Q: What does DD-PBE0 on HSE06 geometries give for Ca on Al's site next to Si on Al's site in α-Al2O3 [R-3c] (charge +1, spin 1/2, about C1 symmetry)?
A: The total spin population on the Al atoms is -0.02 electrons, the total spin population on the Ca atoms is 0.01 electrons, the total spin population on the O atoms is 1.00 electrons and the total spin population on the Si atoms is 0.00 electrons.

Q: What does DFT-HSE06 give for Hf on Al's site next to Hf on Al's site in wurtzite AlN [P63mc] (charge -1, spin 1/2, about Cs symmetry)?
A: The total spin population on the Al atoms is 0.23 electrons, the total spin population on the Hf atoms is 0.50 electrons and the total spin population on the N atoms is 0.27 electrons.